DFT results

When the reaction Rh(CH2CHCHCH)(Cp)* → Rh(Cp)* + CH2CHCHCH* on Rh(111) is calculated with rev-vdW-DF2, the Rh-C distance in the transition state (breaking bond) is 2.63 Å, the magnitude of the transition state's imaginary frequency (rigid slab) is 87 cm-1, the net Bader charge on the adsorbate in the transition state is -0.02 e and the zero-point correction to the forward barrier is -0.04 eV.